Simulation summary

DFT (r2SCAN) gives the silicon–nitrogen complex (SiGa–NO) in monoclinic Ga2O3 (defect charge 0, 4-fold O site (O–Ga 1.87–2.07 Å) and 4-fold Ga site (Ga–O 1.84–1.87 Å)) a Bader charge of Ga (one atom 3.1 Å from the defect's centre) of 1.92 e, a Bader charge of O (mean over 2 atoms 3.4 Å from the defect's centre) of -1.31 e and a Bader charge of O (one atom 3.5 Å from the defect's centre) of -1.30 e. r2SCAN on r2SCAN+rVV10 geometries gives a surface Ga atom (bonded to 4 O, and to I of the adsorbate; 1.8 Å below the adsorbate-free surface's top heavy atom) beside intact adsorbed SiH2I2 on bare amorphous InGaZnO4 (coverage 0.86 per nm²) (remark: one small patch, and a learned potential made the glass; at best metastable, as a reacted form is lower) a Bader charge of Ga (ground state) of 1.80 e and a Bader charge of Ga (with the core hole, counting its charge) of 2.11 e. DFT (r2SCAN) predicts that the nitrogen–boron complex (N(i)–B(Ga)) in wurtzite GaN (charge state -1) has a Bader charge of Ga (mean over 3 atoms 3.2 Å from the defect's centre) of 1.61 e, a Bader charge of N (mean over 2 atoms 3.3 Å from the defect's centre) of -1.61 e and a Bader charge of Ga (mean over 2 atoms 3.6 Å from the defect's centre) of 1.60 e. DFT (r2SCAN) gives the hydrogen–vacancy complex (H(i)–V(As)) in ZB GaAs (charge state 0) (remark: the vacancy's electrons may be shared out unevenly) a Bader charge of Ga (one atom 2.0 Å from the defect's centre) of 0.72 e, a Bader charge of Ga (one atom 2.3 Å from the defect's centre) of 0.49 e, a Bader charge of Ga (one atom 2.4 Å from the defect's centre) of 0.49 e, a Bader charge of Ga (one atom 2.9 Å from the defect's centre) of 0.62 e, a Bader charge of As (mean over 5 atoms 3.7 Å from the defect's centre) of -0.66 e and a Bader charge of As (mean over 2 atoms 3.9 Å from the defect's centre) of -0.65 e.